Simulation summary

Formula & Symmetry & Functional & Result \\
\hline
monoclinic Cd$_{4}$S$_{2}$SeTe & C2/m & r2SCAN meta-GGA & density 6.527 g/cm³; mean distance to the nearest neighbour 2.749 Å; lattice constant a 13.34 Å; lattice constant b 3.993 Å; lattice constant c 6.993 Å; β of the conventional cell 100.1 ° \\
orthorhombic VW$_{2}$NbC$_{4}$ & Cmmm & r2SCAN meta-GGA & density 11.35 g/cm³; mean distance to the nearest neighbour 2.145 Å; lattice constant a 6.144 Å; lattice constant b 8.674 Å; lattice constant c 3.072 Å; mean distance from the W site to its 6 nearest neighbours 2.172 Å \\
triclinic Os$_{2}$AlInO$_{8}$ & P-1 & GGA-PBEsol & density 8.380 g/cm³; mean distance to the nearest neighbour 1.921 Å; lattice constant a 4.580 Å; lattice constant b 5.491 Å; lattice constant c 5.507 Å; mean distance from Al to its 6 nearest neighbours 1.930 Å \\
rhombohedral HfCu$_{3}$SeS$_{3}$ & R3m & r2SCAN meta-GGA & density 5.224 g/cm³; mean distance to the nearest neighbour 2.387 Å; lattice constant a 7.898 Å; lattice constant c 9.609 Å; mean distance from S to its 4 nearest neighbours 2.375 Å; mean distance from Se to its 4 nearest neighbours 2.524 Å \\